A free-standing 0.94 nm diameter [100] nanowire of PtAl2 (Fm-3m) (24 atoms per repeat, as Al16Pt8) was studied in r²SCAN (remark: this method missed its lab check on elements' work functions), where its work function Φ equals 4.09 eV.